DFT results

| Formula | System | Functional | Remark | Lower limit of log10 of the uptake rate on W(110) over that on SiO2 (150 °C) | Upper limit of log10 of the uptake rate on W(110) over that on SiO2 (150 °C) |
|---|---|---|---|---|---|
| bare W(110) versus amorphous SiO2 with 4.1 OH per nm² | initial uptake of tricarbonyl(trimethylenemethane)ruthenium after the inhibitor acetic acid (100 Pa; a full layer wherever it stays), precursor at 10 Pa | transition-state theory on optB88-vdW//r2SCAN+rVV10 (no better than guessing on published processes) | r2SCAN+rVV10 missed its lab check on sticking probabilities; first steps on ideal surfaces, not a film's selectivity; one patch of a glass that a learned potential made; the limits are for a further step that takes 1 s or no time; the reference surface relaxed to a lower form; the slab has a lower form; this approach missed its lab check on selectivity; uptake on SiO2 may be too high; uptake on W(110) is rough | -3.0 | -1.4 |